{"formula": "PbZn₃Te₂Se₂", "sg": "#35", "xc": "OFR2", "formation energy from the elements [eV atom⁻¹]": -0.47}
{"formula": "Mg₅PdIn", "sg": "#123", "xc": "PET-MAD-S 1.6 (machine-learned potential)", "formation energy from the elements [eV atom⁻¹]": -0.29}
{"formula": "VH₄O₂Cl₂", "sg": "#12", "xc": "HSE06 hybrid DFT", "remark": "not the ground state", "formation energy from the elements [eV atom⁻¹]": -1.36}
{"formula": "Au2SnSb", "sg": "R-3m", "xc": "r2SCAN+rVV10", "formation energy from the elements [eV atom⁻¹]": -0.05}
{"formula": "La₃BiS₃", "sg": "#12", "xc": "SevenNet-l3i5+D3(BJ) (machine-learned potential)", "formation energy from the elements [eV atom⁻¹]": -1.87}
{"formula": "CdGeBr₆", "sg": "#148", "xc": "optB88-vdW", "formation energy from the elements [eV atom⁻¹]": -0.82}
{"formula": "BaCdCuAs₂", "sg": "#119", "xc": "HSE06 hybrid DFT", "formation energy from the elements [eV atom⁻¹]": -0.59}
{"formula": "RbScSnBr₆", "sg": "#149", "xc": "DFT (PBEsol)", "formation energy from the elements [eV atom⁻¹]": -1.58}
{"formula": "NbWAu2", "sg": "Pmmm", "xc": "HSE06 hybrid DFT", "remark": "doubtful: it includes the strain energy of another functional's geometry", "formation energy from the elements [eV atom⁻¹]": 0.25}
{"formula": "Co₅Al₄Si", "sg": "#123", "xc": "HSE06 hybrid DFT", "remark": "doubtful", "formation energy from the elements [eV atom⁻¹]": -0.50}
{"formula": "RhNiCuGa", "sg": "F-43m", "xc": "HSE06 hybrid DFT", "formation energy from the elements [eV atom⁻¹]": -0.43}
{"formula": "Mg2Hg4Se5Te", "sg": "P3m1", "xc": "SG4", "formation energy from the elements [eV atom⁻¹]": -0.46}
{"formula": "MgCdZn₄Se₄STe", "sg": "#1", "xc": "DFT (PBEsol)", "formation energy from the elements [eV atom⁻¹]": -0.71}
{"formula": "Pb₄ZnS₅", "sg": "#166", "xc": "PET-MAD-S 1.6 (machine-learned potential)", "formation energy from the elements [eV atom⁻¹]": -0.66}
{"formula": "BiSbOS₂", "sg": "#46", "xc": "DFT (PBEsol)", "formation energy from the elements [eV atom⁻¹]": -0.60}
{"formula": "Pb₂Be₂SSe₃", "sg": "#156", "xc": "r2SCAN meta-GGA", "formation energy from the elements [eV atom⁻¹]": -0.61}